DFT results

Calculations on ZrTiGe2O8 [I-4] (biaxial ε∥ = -1.2%, (001) plane) with DD-r2SCANH yield a calculated Eg (direct) of 5.119 eV. With LDA, we obtain for Ti2Mn2Ni2GaAl [P-4m2] a compression modulus of 206 GPa.